Computed values

Formula & Symmetry & Functional & Unit cell dimension a [Å] & b-axis length [Å] & c-axis lattice parameter [Å] \\
\hline
MgCd3Zn4O8 & Pm & r²SCAN & 5.885 & 3.356 & 10.81 \\